Within r2SCAN+rVV10, the reaction MoO2Cl2 → MoO2Cl* + Cl* at a full inhibitor layer of aniline (bound by aniline + OH* → C6H6N* + H2O; 4.2 per nm²) on amorphous HfO2 with 6.7 OH per nm² (1.19 nm² cell) (remark: not checked against measurements; in the adsorbed product the ligand only bridges to the surface; one patch of a glass that a learned potential made) is found to have a reaction energy (from the separated reactants to the adsorbed products) of 0.20 eV.

Within r2SCAN+rVV10, the reaction Ru(tmm)(CO)3 → Ru(tmm)(CO)2* + CO* (Ru(tmm)(CO)3 = tricarbonyl(trimethylenemethane)ruthenium) at a full inhibitor layer of 1,2,4-triazole (bound by triazole → C2H3N3*; 3.8 per nm²) on clean (0001) surface of ruthenium (1.57 nm² cell) (remark: not checked against measurements; the inhibitors move aside, over an unknown barrier) is found to have a reaction energy (from the separated reactants to the adsorbed products) of -1.19 eV.

the reaction Rh(EtCp)* → Rh(cyclo[C(CHCH3)CHCHCHCH])* + H* on Rh(111) precovered with 3.0 I per nm² (1.01 nm² cell) was studied in optB88-vdW//rev-vdW-DF2 (remark: this method puts whole depositions too far uphill), where its reaction energy (each species adsorbed separately) equals -0.03 eV.

Within r2SCAN+rVV10, the etch step (*O)2SnF2 + HF(g) + H2O(g) → (*O)SnF3···*OH + H2O(g) (HF adding across the Sn-O back bond, with H2O as the proton's relay; once the site has reacted with 1 HF; Sn in place of the reacting Si atom; the site also has a dative bond to *OH) on single-silanol-terminated (101) surface of α-cristobalite SiO2 with a hydroxyl density of 4.9 nm⁻² (1.63 nm² cell) (remark: not checked against measurements) is found to have a reaction energy (from the separated reactants to the separated products) of -0.89 eV.